Q: What does PBEsol give for a Ti3VCN3(11-20) slab in No. 160 (4.4-Å-thick slab)?
A: The WF is 3.62 eV.

Task: estimate the PBEsol result for a MnCuGa(11-20) slab in No. 187 (10.2-Å-thick slab).
Answer: WF 4.66 eV

Q: What does r2SCAN+SOC give for a Pd3CuGa2(110) slab in No. 123 (6.6-Å-thick slab)?
A: The WF is 4.82 eV.

Q: What does LDA give for an Y5Sn3(101) slab in No. 140 (10.8-Å-thick slab)?
A: The WF is 3.61 eV.